Ti₂SnO₆ (No. 162) by r2SCAN, on the structure from B3LYP => ε∞ (r2SCAN) 5.69
Sr₃Nb₂O₈ (No. 166) by r2SCAN, on the structure from r2SCANh => ε∞ (r2SCAN) 3.43